Within r²SCAN-L, hexagonal AuMo<sub>4</sub>C<sub>2</sub>As (P-6m2, hexagonal) is found to have a N(E) within ~0.2 eV of E<sub>F</sub> of 0.642 states/eV per atom.
Within OFR2, monoclinic In<sub>6</sub>S<sub>2</sub>Se<sub>2</sub>Te<sub>5</sub> (C2/m, monoclinic) (keeping the Sb<sub>6</sub>S<sub>2</sub>Se<sub>2</sub>Te<sub>5</sub> lattice) is found to have a N(E) within ~0.4 eV of E<sub>F</sub> of 0.279 states/eV per atom.
tetragonal AlCdBa (I4/mmm, tetragonal) was studied in PET-OMAD-S (machine-learned potential), where its lowest optical phonon frequency at Γ (imaginary shown as negative) equals 63.49 1/cm.
Within SevenNet-l3i5 (machine-learned potential), hexagonal Ga<sub>2</sub>PtCuTi<sub>2</sub> (P-6m2, hexagonal) is found to have a lowest optical phonon frequency at Γ (imaginary shown as negative) of 42.10 1/cm.
Within DFT (PBEsol), tetragonal YOF (P4/nmm, tetragonal) (remark: without LO-TO splitting) is found to have a highest Γ-point phonon frequency of 537 1/cm.
CaMg2NAs (P4/mmm) was studied in r2SCAN meta-GGA, where its electron effective mass m* equals 0.07 m_0.
tetragonal Cu<sub>2</sub>PdFe (P4mm, tetragonal) (under uniaxial strain of +2% in the [100] direction) was studied in DFT (PBEsol), where its mean atomic volume equals 12 Å³ per atom.
Within GLLB-SC, trigonal HgMg<sub>2</sub>P<sub>2</sub> (P3m1, trigonal) is found to have a harmonic average of the effective mass of holes over crystal directions of 0.593 m_0.
Within PET-OMat-S (machine-learned potential), orthorhombic RbCsAsBr<sub>5</sub> (Imm2, orthorhombic) is found to have a bulk elastic modulus of 8 GPa.
rhombohedral ordered MgSe<sub>0.25</sub>Te<sub>0.75</sub> (R3m, rhombohedral) was studied in r2SCAN meta-GGA (remark: doubtful), where its average κ<sub>L</sub> at room temperature equals 10.72 W/mK and its average lattice thermal conductivity of the isotopically pure crystal at room temperature equals 11.26 W/mK.
TiTaWAl (Imm2) was studied in r2SCAN meta-GGA (remark: doubtful: differences from other cells or methods may come from unequal k-meshes, smearings or other settings), where its ω<sub>max</sub>(Γ) of the simulation cell equals 345.9 1/cm.
Within SCAN, MgZnP (C2/m) (remark: doubtful: it includes the strain energy of another functional's geometry) is found to have a ΔH<sub>f</sub> of -0.4 eV per atom.
Within optB88-vdW, HfTiTe4 (P2/m) (at 1.5 GPa) is found to have a N(E) within ~0.2 eV of E<sub>F</sub> of 0.379 states/eV per atom.
tetragonal AlNb<sub>2</sub>W (P4/mmm, tetragonal) was studied in PET-OMAD-S (machine-learned potential), where its lowest optical phonon frequency at Γ (imaginary shown as negative) equals 154.5 1/cm.
orthorhombic Al<sub>2</sub>InNAs<sub>2</sub> (Imm2, orthorhombic) (-1.5% (100) biaxial strain) was studied in HSE06 hybrid DFT, where its theoretical bandgap energy equals 1.0 eV.
triclinic CaB<sub>2</sub>SiS<sub>6</sub> (P1, triclinic) was studied in r2SCAN meta-GGA, where its ΔH<sub>f</sub> equals -0.9 eV per atom.
Within r2SCAN meta-GGA, orthorhombic Ag<sub>2</sub>Ru<sub>4</sub>MoW (Amm2, orthorhombic) is found to have a lattice parameter a of 4.422 Å, a unit-cell parameter b of 5.604 Å, a unit-cell edge length c of 9.552 Å, a ρ<sub>calc</sub> of 12.62 g/cm³ and an average nearest-neighbour interatomic distance of 2.627 Å.
orthorhombic BeHgMgS<sub>3</sub> (Imm2, orthorhombic) was studied in PET-OMAD-S (machine-learned potential) (remark: without LO-TO splitting), where its highest Γ-point phonon frequency equals 530 1/cm.
Within GW (G0W0@r²SCAN), tetragonal SnY<sub>2</sub>MgN<sub>4</sub> (I-42m, tetragonal) is found to have a theoretical bandgap energy of 2.0 eV.
In2GaAlAs4 (R3m) was studied in PBE0+SOC, where its theoretical bandgap energy equals 1.3 eV.
orthorhombic ZrTiGe (Ima2, orthorhombic) was studied in DFT (PBEsol), where its bulk elastic modulus equals 132 GPa.
Within r2SCAN meta-GGA, tetragonal AgLaTe (P4/nmm, tetragonal) (+1.5% uniaxial deformation along [100], cell otherwise fixed) is found to have a lowest optical phonon frequency at Γ (imaginary shown as negative) of 31.55 1/cm.
Within r2SCAN meta-GGA, Fe2Pt (Fd-3m) is found to have a ΔH<sub>f</sub> of -0.2 eV per atom.
tetragonal ordered Sc<sub>0.875</sub>In<sub>0.125</sub>N (I4/mmm, tetragonal) was studied in TASK, where its electron effective mass m* equals 0.31 m_0.